According to r2SCAN, antipolar orthorhombic (Pbca) Hf0.5Zr0.5O2 with Ba on 3.12% of the cation sites and compensating vacancies on 1.56% of the O sites (clamped to the polar phase's (111) plane at +1% biaxial strain, in its own lowest orientation, one quasi-random Zr16Hf15BaO63 cell) (remark: not checked against measurements) has a total energy relative to the ferroelectric orthorhombic (Pca2_1) film of -7.8 meV per formula unit.
According to HSE06 on r²SCAN+rVV10 geometries, tetragonal (P42/nmc) HfO2 with Y on 12.5% of the cation sites and compensating vacancies on 3.12% of the O sites (clamped to the polar phase's (111) plane at 0% biaxial strain, in its own lowest orientation, one quasi-random Hf28Y4O62 cell) (remark: the same calculation in r2SCAN+rVV10 missed its lab check; the tetragonal cell is distorted, and is tetragonal only on average) has a total energy relative to the ferroelectric orthorhombic (Pca2_1) film of -4.6 meV per formula unit.